Crystal, Symmetry, System, Theory, Remark, Result
ZnSc4In2SnS12, P21, -, r2SCAN, -, magnetic moment 0.0 μ_B/atom
BaTa₁₆Re₆As₄, P4/mmm, -, r2SCAN+rVV10, -, energy relative to competing phases 51 meV atom⁻¹; total DOS at the Fermi energy 0.31 per eV per atom
K₄Be₃O₅, C2/c, -, r2SCAN, -, mass density 2.49 g/cm^3; energy relative to competing phases -24 meV atom⁻¹; cohesive energy Ec 4.62 eV/atom
Cd(OH)F, P2₁2₁2₁, -, HSE06+D3, -, calculated VBM–CBM gap 3.8 eV
In2SiF6, Fm-3m, -, r2SCAN, -, heat of formation -2.7 eV/atom
ZrAl, P6₃/mmc, -, r2SCAN, -, atomic volume 19 Å³/atom
Ba₄O₃(O₂), R3̄m, -, r2SCAN, -, magnetic moment 0.0 μ_B/atom
Y4Al3Cr3F30, R-3, -, r2SCAN, the magnetic order is undecided, "largest atomic magnetic moment 2.39 Bohr magnetons; net magnetization 0.06 T; lowest energy among non-FM spin configurations, referenced to FM -16 meV per magnetic atom"
Na2Si(PO4)2, P-3, -, r2SCAN, -, mass density 2.87 g/cm^3; energy relative to competing phases 31 meV atom⁻¹; cohesive energy Ec 5.31 eV/atom
BeTe, Pnnm, -, r2SCAN+rVV10, -, atomic volume 23 Å³/atom
CdSi₂As₃I, Ama2, -, r2SCAN+rVV10, -, mass density 5.07 g/cm^3; energy relative to competing phases 196 meV atom⁻¹; cohesive energy Ec 3.15 eV/atom; total DOS at the Fermi energy 0.20 per eV per atom
Y₁₁Bi₄InS₂₄, P1̄, -, HSE06, -, magnetic moment 0.0 μ_B/atom
LaTiN2, Pmmn, (102) surface, r2SCAN, -, surface energy per unit area 1.4 J/m^2
Li2BaMg2SiTe2, R-3m, -, r2SCAN, -, magnetic moment 0.0 μ_B/atom
Sr₂CeO₄, Pbam, -, r2SCAN, -, calculated VBM–CBM gap 2.5 eV
Sr₅Sc₁₂TeSe₂₄, P1̄, -, HSEsol, -, atomic volume 26 Å³/atom
SrAl₂ThO₆, P4/nbm, -, r2SCAN, -, magnetic moment 0.0 μ_B/atom
SrHgO₂, R3̄m, -, r2SCAN, -, shear modulus 14 GPa; Young's modulus 39 GPa
(112̄0)-oriented Mo₂ZnN surface, P6₃/mmc, -, PBEsol, -, surface energy per unit area 2.1 J/m^2
MgBe₂Te₃, Cmc2₁, -, QSGW, -, smallest direct gap from quasiparticle self-consistent GW 4.28 eV
Li16Ba6Pd7, Fm-3m, -, r2SCAN, -, heat of formation -0.2 eV/atom
Li₁₂Mo₅O₂₀(AsO₄), P1, -, r2SCAN, -, mass density 3.04 g/cm^3; energy relative to competing phases 40 meV atom⁻¹; cohesive energy Ec 5.01 eV/atom
Hf₄CN, R3̄m, -, r2SCAN, -, bulk modulus B0 164 GPa
(113)-oriented Cu₆GaGe surface, P4/mmm, -, r2SCAN, -, surface energy per unit area 1.2 J/m^2
LiSr₂AsSe, P6₃/mmc, neutral Se vacancy, r2SCAN+rVV10, -, vacancy-induced change in total magnetic moment 0.00 Bohr magnetons
(101̄1)-oriented CuSbTe surface, P3̄m1, -, r2SCAN, -, surface energy per unit area 0.3 J/m^2
CsNO3, Pmmn, (111) surface, r2SCAN+rVV10, -, surface energy per unit area 0.3 J/m^2
Rb₂LiCuMg₂Te₄, C222, -, G0W0 from r2SCAN (with r2SCAN's spin-orbit coupling added), -, calculated Eg^dir (G0W0+SOC) 3.19 eV; calculated G0W0+SOC direct–fundamental gap difference 0.00 eV
Mn₆Co₅Ga, Cmmm, -, r2SCAN, -, calculated VBM–CBM gap 0.0 eV
(100)-oriented CaB₂O₄ surface, I4̄, -, r2SCAN, -, surface energy per unit area 0.6 J/m^2
Ba4WO7, P21, -, HSE06, -, calculated VBM–CBM gap 4.2 eV
Eu₆Cl₃F₁₁, Pm, -, r2SCAN, the magnetic order is undecided, "largest atomic magnetic moment 6.51 Bohr magnetons; net magnetization 1.34 T; unsigned degree of spin polarisation at EF 100 %; lowest energy among non-FM spin configurations, referenced to FM 0.0 meV per magnetic atom"